Simulation summary

r²SCAN run on Cr2N (P-31m, #162) finished: atomization energy per atom = 4.36 eV atom⁻¹; vs experiment: cohesive energy = 4.78 eV per atom (hexagonal, atomization enthalpy at 298 K, thermochemical cycle)
r²SCAN run on tetragonal CsAuBr3 perovskite finished: atomization energy per atom = 2.65 eV atom⁻¹
r2SCAN+rVV10 run on Fe2(SeO3)3 (P6_3/m, #176) finished: atomization energy per atom = 4.25 eV atom⁻¹
r²SCAN run on Cs2Hg3S4 (Ibam) finished: atomization energy per atom = 2.35 eV atom⁻¹
r2SCAN+rVV10 run on rock-salt KBr (Fm-3m) finished: atomization energy per atom = 3.18 eV atom⁻¹; vs experiment: cohesive energy = 3.05 eV per atom
r2SCAN+rVV10 run on gamma'-MoC (P6_3/mmc, #194) finished: atomization energy per atom = 6.81 eV atom⁻¹
r2SCAN+rVV10 run on CsNO3 (P31) finished: atomization energy per atom = 3.96 eV atom⁻¹